OH-terminated amorphous Al2O3 (restructured, HF uptake of 5.4 molecules nm⁻²) (surface unit cell of 1.11 nm²) was studied in r2SCAN+rVV10 (remark: a rebuilt layer, which a real surface needn't reach; from a provisional projection; one patch of a glass that a learned potential made), where its ⟨ICOHP⟩ of H–O bonds, added H bound to 1 O equals -9.13 eV and its ICOBI_avg (H–O) for added H with 1 H–O bonds equals 0.73.
Dicobalt hexacarbonyl tert-butylacetylene adsorbed on amorphous SiO2 with 4.1 OH per nm² (1.45 nm² cell, gas at 10 Pa) was studied in transition-state theory on HSE06-D3(BJ)//r2SCAN+rVV10 (remark: not checked against measurements; one patch of a glass that a learned potential made; the slab has a lower form), where its log10 θeq of the intact molecule at 250 °C, neglecting reactions equals -5.3.